crystal; space group; method; remark; density of states N(E) averaged over approximately EF ± 0.4 eV [states/eV per atom]
Sn3Ge2Si7; Cm; HSE; doubtful: the average over energy may be far from the value at the Fermi level itself, and can even change the other way; 0.040
rhombohedral Cu4Al3; #148; mBEEF; -; 0.189